Calculated properties

niobium vanadium selenide Nb3VSe2 [P4mm, no. 99] by r²SCAN+D3(BJ) → density of states within about 0.4 eV of the Fermi energy 0.568 states/eV per atom, highest Γ-point phonon frequency of the simulation cell 298.3 cm^-1